Calculated properties

[r²SCAN+rVV10] orthorhombic Sb2S3, Ni_i (remark: this charge state isn't settled): Bader charge of the Ni atom (defect charge +3) = 0.70 e, Bader charge of the Ni atom (defect charge +1) = 0.43 e, Bader charge of the Ni atom (defect charge 0) = 0.26 e, Bader charge of the Ni atom (defect charge -2) = 0.05 e
[r²SCAN+rVV10] NiCl2(10-14) with a single extra NiCl2 formula unit, added Ni atom (originally bonded to 4 Cl) carrying 1 C2H5 (the surface has 1 Cl fewer), lateral cell area of 1.44 nm²: Bader charge of the Ni atom = 0.64 e, total Bader charge of the ligands = 0.04 e, outward displacement of the Ni atom = 0.51 Å, length of the Ni atom's shortest bond to the surface = 2.14 Å, number of the Ni atom's remaining bonds to the surface = 2